Calculated properties

According to SCAN+rVV10, SrCF (C2/m, no. 12) (-1.5% biaxial strain in the (001) plane) has an electron band mass of 0.86 m₀.
According to v2-sregTM, lithium aluminum sulfide (LiAlS₂) (R3̄m, no. 166) has an electron band mass of 0.55 m₀.